MEAM (force field) predicts that trigonal Si₅C in P3m1 (remark: without LO-TO splitting) has an ω_max(Γ) of 822 1/cm.
N12 predicts that rhombohedral CdHg₄SeTe₄ in R3m has a theoretical E_gap of 0.00 eV.
MS2 gives cubic SnInPd₆ in Fm3̄m a cell volume per atom of 15.7 Å^3/atom.
HSE06 predicts that trigonal CrWTiC₃ in P3m1 has a C13 of 177.9 GPa, a C33 of 434.5 GPa, a C44 of 146.3 GPa, a maximum site-projected spin moment of 2.454 μ_B, a Poisson's ratio (Voigt–Reuss–Hill average) of 0.261 and a longitudinal sound speed in the polycrystalline material of 7.502 km s⁻¹.
PBEsol gives TiRu2Ni in P4/mmm a lowest ω_opt(Γ) (< 0 if imaginary) of 147.9 1/cm.
In experiments on Pd2Si (P-62m), the band gap is 0 eV (a metal, no gap). HISS predicts that cubic dipalladium silicide (Pd₂Si) in Fm3̄m has a theoretical E_gap of 0.00 eV.
HSEsol predicts that Ag3BiSe4 in C2/m has an average DOS within approximately ±0.2 eV of the Fermi level of 0.282 states/eV per atom.
r2SCAN gives ilmenite-type calcium tin oxide (-1% (0001) biaxial strain) an ε⊥ (normal to the (0001) plane) of 0.899 %.
SevenNet-0 (machine-learned potential) gives trigonal Zn₃CdSe₃Te in P3m1 (uniaxially strained by +1.5% along [112̄0]) an E(ε) − E(0) of 0.642 meV/atom and a uniaxial stress (+ tensile, − compressive) of 0.533 GPa.
r2SCAN+D3(BJ) gives tetragonal ZrSc₂ZnN₄ in I4̄ a ΔEf of -1.48 eV per atom.
HSE06 predicts that TaVGa2 in Amm2 has a theoretical E_gap of 0.00 eV.
PET-OMat-S (machine-learned potential) gives orthorhombic dicobalt nitride (Co₂N) in Pnnm (+5.4% shear deformation between [010] and [100]) an E(ε) − E(0) of 13.19 meV/atom and a shear stress component of 8.375 GPa.
optB88-vdW gives HfZrMoRh in F-43m an average DOS within approximately ±0.2 eV of the Fermi level of 0.812 states/eV per atom and an average Fermi velocity of 3.990 10⁵ m/s.
PBEsol gives In3AlGa2P5Bi in Cm a theoretical E_gap of 0.00 eV.
PBEsol+DMFT predicts that trigonal Hf₂VS₃Se₃ in P3m1 (constrained to the VPt₂S₃Se₃ lattice) has a maximum PM-phase persistent d-shell moment of 1.129 μ_B, a highest instantaneous on-site magnetic moment of the d electrons of 2.053 μ_B and a mass enhancement m*/m of 2.015.
r2SCAN predicts that tetragonal TaSrNO₂ in P4mm has an orientationally averaged electronic relative permittivity εr,∞ of 5.154 and a directionally averaged long-wavelength refractive index of 2.270.